Simulation summary

the RPA on the bulk modulus (on r²SCAN's orbitals) gives tetragonal Sc2MgH2 in I4/mmm, #139 a bulk modulus in the random-phase approximation of 65.2 GPa.

the RPA on the bulk modulus (on PBEsol's orbitals) gives NaPb2S3 in Immm a bulk modulus in the random-phase approximation of 49.8 GPa.

the RPA on the bulk modulus (on r²SCAN's orbitals) gives trigonal Y2ScN3 in P-3m1, #164 a bulk modulus in the random-phase approximation of 182 GPa.

the RPA on the bulk modulus (on r²SCAN's orbitals) predicts that tetragonal KAlTe2 in I4/mcm, #140 has a bulk modulus in the random-phase approximation of 22.9 GPa.

the RPA on the bulk modulus (on r²SCAN's orbitals) predicts that hexagonal Sc2SnN in P63/mmc, #194 has a bulk modulus in the random-phase approximation of 122 GPa.

the RPA on the bulk modulus (on PBEsol's orbitals) gives tetragonal K2NaOBr in P4/mmm, #123 a bulk modulus in the random-phase approximation of 24.5 GPa.

the RPA on the bulk modulus (on r²SCAN's orbitals) gives tetragonal Y5GeSe4 in I4/m, #87 a bulk modulus in the random-phase approximation of 81.3 GPa.

the RPA on the bulk modulus (on r²SCAN's orbitals) gives tetragonal NbRh in P4/mmm, #123 a bulk modulus in the random-phase approximation of 234 GPa.

the RPA on the bulk modulus (on r²SCAN's orbitals) gives Mg6TiO8 in Fm-3m a bulk modulus in the random-phase approximation of 146 GPa.

the RPA on the bulk modulus (on r²SCAN's orbitals) gives B2 ScAl in Pm-3m a bulk modulus in the random-phase approximation of 82 GPa.

the RPA on the bulk modulus (on r²SCAN's orbitals) predicts that SrCoGe3 in I4mm has a bulk modulus in the random-phase approximation of 85.9 GPa.

the RPA on the bulk modulus (on r²SCAN's orbitals) predicts that orthorhombic zinc silicon nitride has a bulk modulus in the random-phase approximation of 210 GPa.